formula	system	theory	remark	binding energy of the Rh 3d5/2 photoemission line (zero at the Fermi level, calibrated using one measured line) [eV]	ΔBE(Rh 3d5/2) vs. the substrate peak [eV]
uncovered (111) face of rhodium	surface Rh atom (bonded to H and 9 Rh, and to Si of the adsorbate; 0.1 Å above the adsorbate-free surface's top heavy atom; one of 6 alike) beside reacted trisilylamine (split into H3NSi3 (on Rh) and 6 × H (on Rh)), coverage 1.01 per nm²	RPBE ΔSCF on r2SCAN+rVV10 geometries	its lab check passed, but had no case like this; other products may be lower	307.10	-0.12